Computed values

Formula  Space group  Theory  Elastic constant C$_{46}$ [GPa]
Sr$_{3}$Pt$_{4}$In$_{2}$  C2/m  r²SCAN  4.3